r2SCAN run on O-site N with added H close to the a-HfO2/a-InGa3Zn2O8 interface, 6.4 Å into the a-InGa3Zn2O8 from interface 1 (remark: one site in one model; includes a wider rearrangement of the stack; its depth differs with its charge; not checked against measurements) finished: H binding energy relative to interstitial H 4.9 Å into a-InGa3Zn2O8, positive if bound, EF at the VBM of a-InGa3Zn2O8 = -0.42 eV